Computed values

ZrTaN3 in Pnma, (100) surface, 8.6 Å film by HSE → mean distance to the nearest neighbour 2.068 Å, distance between the film's outermost nuclei 7.788 Å, shortest distance between two atoms 1.907 Å
In2Ga4P5As in #156, Si replacing Ga (site 2 of 4), on 1 of 16 sublattice sites by r²SCAN → lattice constant a 3.996 Å, lattice constant c 19.52 Å, mean distance from the doped site to its 4 nearest neighbours 2.349 Å, change in volume per atom 0.135 %